DFT results

| Crystal | Space group | Functional | Net magnetic moment [μB per atom] |
|---|---|---|---|
| rhombohedral O2 Tl5 | R3m, no. 160 | vdW-DF3-opt2 | 0.00 |